Calculated properties

Q: What does hybrid DFT (HSE06) give for NaLi2AgSr2S4 (Cm, No. 8) (remark: doubtful: it includes the strain energy of another functional's geometry)?
A: The ΔH_mix relative to NaLi3Sr2S4 (Cm) and NaAg3Sr2S4 (Cm) is 2.487 meV atom⁻¹.